DFT results

At the HSE06+D3(BJ) level, As₂OS₂ in #36 shows a ΔEf of -0.39 eV per atom.
At the DFT (PBEsol) level, YSc₃C₂Se₂ in #156 (on the lattice of YSc3C2S2) shows a mean density of states in a window of roughly ±0.2 eV centred on EF of 0.103 states/eV per atom.